DFT results

[PBEsol] triclinic Ba1 Ge7 P10 [P1]: average volume per atom = 21.5 Å^3/atom